DFT results

formula & symmetry & case & experiment & functional & remark & result \\
\hline
orthorhombic MnNiGe & Pnma & (010) surface, 5.4 Å film & - & N12 & - & calculated bandgap energy 0.00 eV \\
V$_2$TaNb$_2$C$_5$ & #12 & - & - & SG4 & doubtful: it includes the strain energy of another functional's geometry & E$_f$ -0.56 eV per atom \\
Cr3Fe2Ir4 & Immm & - & - & LDA & not the ground state; doubtful & DOS within ~0.4 eV of E$_F$ 1.212 states/eV per atom; spin polarization around the Fermi energy -14.68 %; highest spin moment of any atom 2.206 μ_B \\
TiVO$_4$ & #2 & point defect $\mathrm{S_{O}}$ (site 3 of 4), 1 in 24 & - & GGA-PBEsol & - & net spin magnetic moment per cell 6 μ_B; highest spin moment of any atom 0.730 μ_B \\
Ca$_2$Zn$_3$Ga$_4$Sn & #21 & point defect $\mathrm{Ni_{Zn}}$ (8-fold site), 1 in 9 & - & HSE06 & - & DOS within ~0.4 eV of E$_F$ 0.220 states/eV per atom \\
HgIn2Se2Te2 & C2 & Pb substituting for In (site 1 of 2), 1 in 10 & - & r²SCAN & - & unit cell dimension a 8.682 Å; length of lattice vector b 12.03 Å; c 6.220 Å; mean distance between the dopant and its 4 nearest neighbours 2.903 Å; change in average atomic volume 1.144 % \\
(010) YCuO$_3$ surface & #57 & 18.2 Å film & - & HSE06 & - & calculated bandgap energy 1.96 eV \\
(110) ordered Sr$_{0.5}$Ca$_{2.5}$Zn$_2$ surface & #123 & 10.4 Å film & - & GGA-PBEsol & - & E$_{surf}$ 0.63 J/m2 \\
CaRh2GeP & I4mm & (100) surface, 6.0 Å film & - & GGA-PBEsol & doubtful & DOS within ~0.2 eV of E$_F$ 0.488 states/eV per atom \\
Ge6SiC & P1 & neutral Ge vacancy (site 1 of 6), 32-atom cell & - & GGA-PBEsol & doubtful: the result may have an error that comes from the set-up or the analysis & average outward relaxation of the first-neighbor shell around the defect 0.428 Å \\
(110) Ba$_3$O$_2$ surface & #109 & 5.5 Å film & - & r²SCAN & - & work function 2.31 eV \\
Ca$_2$ScPt$_7$P$_3$ & #119 & - & - & OFR2 & - & DOS within ~0.4 eV of E$_F$ 0.321 states/eV per atom \\
NbW$_3$CN$_3$ & #8 & point defect $\mathrm{Sb_{W}}$ (next to 1 C and 5 N), 1 in 9 & - & HSE06 & - & DOS within ~0.4 eV of E$_F$ 0.246 states/eV per atom \\
Ba$_2$Ca$_7$Se$_3$Te$_6$ & #8 & - & - & LDA & - & E$_f$ -1.81 eV per atom \\
Cu$_2$VSe$_4$ & #111 & - & - & rev-vdW-DF2 & - & DOS within ~0.4 eV of E$_F$ 0.661 states/eV per atom \\
TiAl5 & C2/m & - & - & vdW-DF-cx & - & calculated bandgap energy 0.00 eV \\
La$_3$CoAl$_3$Sn$_2$ & #189 & - & - & MACE-MPA-0 (machine-learned potential) & - & V/N 24.3 Å³ per atom \\
BaIr4Si4 & I4/m & (001) surface, 4.1 Å film & - & HSE06 & - & work function 4.16 eV \\
CaAgBi & Cmc21 & neutral Cu interstitial, 24-atom cell & - & HSE06 & - & calculated occupied-unoccupied gap 0.000 eV \\
Rb3NbSeSTe2 & Cm & - & - & MS1 & - & V/N 41.3 Å³ per atom \\
AuCu5 & P-62m & (10-10) surface, 15.6 Å film & - & PET-MAD-S 1.6 (machine-learned potential) & - & E$_{surf}$ 1.65 J/m2 \\
(010) TiAl$_2$ surface & #59 & 3.7 Å film & - & r²SCAN & - & average nearest-neighbor distance 2.665 Å; vertical distance between the film's topmost and bottommost nuclei 2.185 Å; min. internuclear distance 2.637 Å \\
BaO3 & Aea2 & (010) surface, 14.3 Å film & - & HSE06 & - & ionization potential (IP) 5.27 eV \\
pyrochlore-type Sc$_2$Si$_2$O$_7$ & - & - & Sc2Si2O7 (thortveitite, C2/m): refractive index = 1.756 (single crystal, at 589 nm, least principal value) & GGA-PBEsol & - & strong-absorption onset (α = 10 μm⁻¹) 4.731 eV; R(589 nm) 13.89 %; refractive index at 589 nm 2.188; k at 589 nm 0.000; refractive index at 193 nm 2.438 \\